Calculated properties

With DFT-LDA, we obtain for a bilayer of α-In2Se3 (fourfold side up) on α-In2Se3 (fourfold side down) midway between AbBcA BaCcB and AbBcA CbAaC stacking (notation starts at the bottom, capitals mark anions, subject to a perpendicular field D/ε0, positive when directed upward, structure kept fixed) (remark: not checked against measurements) an energy relative to AbBcA BaCcB stacking at 2 V/nm of 25.56 meV per unit cell.